Nb2WVC4 (space group P3m1, No. 156) was studied in DFT (PBEsol), where its bulk modulus K equals 313 GPa.
TaVGe (space group P-62m, No. 189) was studied in MACE-MPA-0 (machine-learned potential), where its bulk modulus K equals 195 GPa.
In5Al2Sb7 (space group R3m, No. 160) was studied in PET-OMat-S (machine-learned potential), where its bulk modulus K equals 39 GPa.
Within r2SCAN meta-GGA, MoAlB4 (space group P6/mmm) is found to have a bulk modulus K of 244 GPa.